Calculations on cubic spinel ZnGa₂O₄ with DFT (LDA) (remark: the highest of several) yield a wavenumber of the LO mode at the zone centre of 663 1/cm.
Measurements on ZnO (P63mc) find a shear modulus of 45.6 GPa (ceramic, pore-free), a Young's modulus of 124 GPa (298 K), a Poisson's ratio of 0.356 (wurtzite, single crystal, average computed from measured stiffnesses), a C11 of 207 GPa (wurtzite, 298 K), a C12 of 121 GPa (wurtzite) and a C13 of 104 GPa (zincite, single crystal, 298 K). With DFT-PBE, we obtain for wurtzite ZnO a G_iso of 41.8 GPa, an isotropic modulus of elasticity E of 113 GPa, an isotropic Poisson's ratio of 0.354, a C11 of 189 GPa, a C12 of 107 GPa and a C13 of 92.8 GPa.
With DFT-HSE06, we obtain for rutile-type MnF₂ (remark: in its own antiferromagnetic order) a magnetic moment of 0.0 μB/atom.
Calculations on brownmillerite Sr₂Co₂O₅ (Ima2, No. 46) with DFT-PBE yield a formation energy of -1.8 eV atom⁻¹.